First-principles data

When a bilayer of GaSe-type In2SSe (S-In-In-Se from the bottom) on GaSe-type In2SSe (Se-In-In-S from the bottom) with its upper layer shifted 1/6 of the cell's long diagonal from AbbA AbbA stacking (sites lettered from the bottom, anions in capitals, AbbA BccB is at 1/3) is calculated with r2SCAN+rVV10 (remark: not checked against measurements), the energy relative to AbbA BccB stacking is 62.76 meV per unit cell, the interlayer spacing between the facing atomic planes is 3.441 Å and the electrostatic potential step (vacuum above minus below) is 6.6 mV. When C incorporated on the O sublattice in bixbyite In2O3 (No. 206) (spin-polarized, total moment 1 μB at charge state +3 and 0 μB at charge state +2) is calculated with DD-r2SCAN (remark: it has rearranged away from the named sites; a lower state was found; one charge is never the lowest (negative U); the host also self-traps holes; from an extrapolated curve; such barriers missed their lab check, and real ones can be far lower), the Marcus capture barrier (hole capture at charge +2) is 0.24 eV. We ran HSE06 on r2SCAN+rVV10 geometries on polar orthorhombic (Pca21) Hf0.75Zr0.25O2 with Ba on 6.25% of the cation sites and compensating vacancies on 3.12% of the O sites (stress-free, one quasi-random Hf23Zr7Ba2O62 cell, lowest unconstrained path found for polarization reversal in 32 formula units) (remark: not checked against measurements) and found that its switching barrier is 32.8 meV per formula unit. When the reaction Ti-O + NH3 → Ti-NH2 + H-O of one molecule with one Ti-O bond in SrTiO3 in non-crystalline form (at one 1.98 Å bond picked for a low transition state and for a low product, with the attacked Ti bonded to 5 O, and the leaving O to 3 Ti and 1 Sr at angles of 96°, 107° and 156° to the bond, with the molecule beside it, before it reacts) is calculated with r2SCAN+rVV10 (remark: a learned potential made the glass; other bonds change too), the distance from the attacked Ti to the leaving O is 2.00 Å, the distance from the attacked Ti to the molecule's N is 2.67 Å, the distance from the molecule's N to the transferred H is 1.05 Å and the distance from the leaving O to the transferred H is 1.64 Å. When the reaction Zr(CH3)2Cp2* → Zr(CH3)2(Cp)* + (Cp)* on Al-terminated D023-ZrAl3(110) is calculated with rev-vdW-DF2 (remark: this method missed its lab check; the barrier may be far too high, as the path may not begin at the reactant's lowest pose; the saddle is mainly another motion than the bond's breaking), the activation barrier from the adsorbed reactant is 1.29 eV and the energy of the transition state relative to the gas-phase reactant is 0.53 eV. When an O vacancy near the interface in Hf0.5Zr0.5O2/SiO2/Si(001) (first SiO2/Hf0.5Zr0.5O2 interface (no. 2), 0.9 Å into the amorphous SiO2, site bonded to 1 Si + 1 Zr) is calculated with HSE06 (remark: one site in one model), the net spin moment (charge state 0) is 0.00 μB and the shortest distance across the vacancy, Si-Zr (charge state 0) is 3.38 Å. We ran r²SCAN on interstitial O near the interface of amorphous ZrO2 on amorphous Al2O3 (2.7 Å into the amorphous Al2O3 from interface 1, bonded to 1 Al + 1 O at charge +2, bonded to 2 Al + 1 Zr at charge -2) (remark: one site in one model; a metastable level in HSE06; the same calculation in HSE06 missed its lab check) and found that its transition level above valence band of amorphous ZrO2 (+2/+1) is 0.69 eV and its transition level above valence band of amorphous ZrO2 (+1/0) is 0.39 eV. When an adsorbed Co monomer at a type-B step (triangular microfacet) on Pd(111) is calculated with r2SCAN+rVV10 (remark: this method missed its lab check on metal adatoms; the adatom is metastable, as it's lower once it enters or rearranges the surface; the slab's magnetism may be an artefact), the adsorption energy at the step's foot, from the free atom (negative if bound) is -4.522 eV. We ran HSE06 on r2SCAN geometries on a Ga atom (neighbours O at 1.86, 1.92, 1.92, 1.94 and 2.03 Å; nearest metal Ga at 2.83 Å; 7.41 Å from the defect) at an O vacancy (charge +1; the missing O was bonded to 4 Ga; nearest metals Ga at 1.8 Å, Ga at 2.0 Å, Ga at 2.2 Å, Ga at 2.4 Å and Ga at 3.0 Å) in amorphous Ga-Zn oxide (Ga:Zn = 5:1) (remark: not checked against measurements; a learned potential made the glass; this method's Ga and In couplings were 30 to 70% too small in two measured radicals; the isotropic part lacks core polarization; this form is never the stable one in HSE06) and found that its isotropic ⁶⁹Ga hyperfine coupling is 57.9 MHz, its principal ⁶⁹Ga hyperfine value (smallest in size) is 56.0 MHz, its principal ⁶⁹Ga hyperfine value (middle in size) is 56.3 MHz and its principal ⁶⁹Ga hyperfine value (largest in size) is 61.5 MHz. We ran r2SCAN+rVV10 on the band of the antisymmetric Si-O stretch of O bonded to two Si (one mode per cell) at the reacting site before the step O-SiMe3* + ZrCp(NMe2)3 → O-Zr(C5H5)(NMe2)2* + SiMe3(NMe2) (earlier: SiMe3(NMe2) binds at O-H and loses NMe2 as HNMe2) on α-cristobalite SiO2(101) slab bearing 4.9 single silanols (≡Si-OH) per square nanometer of surface (1.6 nm² surface cell) and found that its mean length of the stretching bonds is 1.626 Å and its Cartesian force constant between the bond's two atoms (along the bond) is 25.6 eV/Å². We ran PBEsol on Cl diffusion in bulk fcc Ir (remark: the same calculation in r2SCAN missed its lab check) and found that its energy of the substitutional Cl above the most stable state of Cl there is 0.00 eV and its energy of the pair of substitutional Cl and a vacancy on Ir sites above the most stable state of Cl there is 0.20 eV. We ran r2SCAN molecular dynamics on the recoil ejection of MoBr from the surface of initially clean Mo(110) surface with Br at a coverage of 7.2 × 10¹⁴ cm⁻² (MoBr with its shared ligands kicked outward normal to the surface, its Mo bonded to 10 surface Mo and 1 surface Br atoms, its Br atoms making 2 bonds to surface Mo, Mo 2.07 Å under the uppermost atom, 0.84 nm², 0 K, one run at 11.04 eV recoil) and found that its kinetic energy of the MoBr along the normal (at 15.76 fs) is 9.86 eV, its kinetic energy of the MoBr along the normal (at 32.77 fs) is 7.38 eV, its kinetic energy of the MoBr along the normal (at 51.35 fs) is 5.39 eV, its kinetic energy of the MoBr along the normal (at 71.94 fs) is 4.22 eV, its kinetic energy of the MoBr along the normal (at 99 fs) is 3.04 eV and its kinetic energy of the MoBr along the normal (at 128.31 fs) is 2.12 eV.